monoclinic zirconium dioxide, chlorine-fluorine pair (Cl_{O}–Fᵢ), charge -1, spin 1/2, on the O site with 3 Zr at a mean 2.09 Å, about C1 symmetry, nucleus: Zr with 6 O at 2.12 to 2.30 Å and 1 Cl at 2.48 Å, with the most spin by r2SCAN on HSE06 geometries (remark: hardly checked against measurements for such a metal; much of the isotropic part may be the PAW potential's error; the isotropic part is numerically unsure by about 3 MHz; the orbital term is left out, and may be large; the isotropic part lacks core polarization; in a test radical the isotropic part was over 25% off the all-electron value) -> isotropic ⁹¹Zr hyperfine coupling a 60.9 MHz
HZO (Pc), nitrogen-yttrium pair (N_{O}–Y_{Hf}), polar orthorhombic phase, Hf and Zr in alternate (001) planes, charge +3, spin 1/2, on the O site with 2 Hf and 1 Zr at a mean 2.11 Å, about C1 symmetry, nucleus: Zr with 6 O at 1.99 to 2.24 Å and 1 N at 2.26 Å, 2.26 Å from the atom with the most spin by DFT-HSE06 (remark: the isotropic part is numerically unsure by about 3 MHz; the isotropic part lacks core polarization) -> isotropic ⁹¹Zr hyperfine coupling a 12.0 MHz